At the vdW-DF2 level, Fe3CoPd2 (P2/m) shows a D(E) averaged from about 0.4 eV below to about 0.4 eV above EF of 0.785 states/eV per atom, a spin polarization near the Fermi level of -40.25 % and a maximum spin magnetic moment on a single atom of 2.741 Bohr magnetons. According to GGA-PBEsol, ordered Sr0.5Ca0.5Pd2Al (P21/m, no. 11) (2 + 2 superlattice) has a D(E) averaged from about 0.4 eV below to about 0.4 eV above EF of 0.386 states/eV per atom. At the GGA-PBEsol level, CdTi2Si (R-3m, no. 166) shows a D(E) averaged from about 0.4 eV below to about 0.4 eV above EF of 0.750 states/eV per atom. At the r²SCAN level, Co2Al2Ge (P-3m1) shows a D(E) averaged from about 0.4 eV below to about 0.4 eV above EF of 0.589 states/eV per atom. According to HSE, PdPbSe (Pca21) has a D(E) averaged from about 0.4 eV below to about 0.4 eV above EF of 0.213 states/eV per atom. According to SCAN, LuScSe2 (P-6m2, no. 187) (2 + 2 superlattice) has a D(E) averaged from about 0.4 eV below to about 0.4 eV above EF of 0.429 states/eV per atom. At the DFT-LDA level, MgCdY6Al4 (P4/mmm) (1 + 1 superlattice) shows a D(E) averaged from about 0.4 eV below to about 0.4 eV above EF of 0.602 states/eV per atom. According to r²SCAN, ordered Ba0.5Sr0.5Ag2Al (Amm2, no. 38) (1 + 1 superlattice) has a D(E) averaged from about 0.4 eV below to about 0.4 eV above EF of 0.539 states/eV per atom. According to AM05, LaFeGe (P4/nmm, no. 129) has a D(E) averaged from about 0.4 eV below to about 0.4 eV above EF of 0.961 states/eV per atom. According to GGA-PBEsol, ordered Y3Hf0.5Ti0.5O (Pmma, no. 51) (2 + 2 superlattice) has a D(E) averaged from about 0.4 eV below to about 0.4 eV above EF of 1.160 states/eV per atom. According to BEEF-vdW, UAsSe (P4/nmm, no. 129) has a D(E) averaged from about 0.4 eV below to about 0.4 eV above EF of 1.450 states/eV per atom, a spin polarization near the Fermi level of 83.55 % and a maximum spin magnetic moment on a single atom of 2.383 Bohr magnetons. In experiments on it, the ordered moment is 1.5 μB (ZrSiS type, for U). At the r²SCAN level, Ba2Cu2AsSb (Pmma) shows a D(E) averaged from about 0.4 eV below to about 0.4 eV above EF of 0.146 states/eV per atom.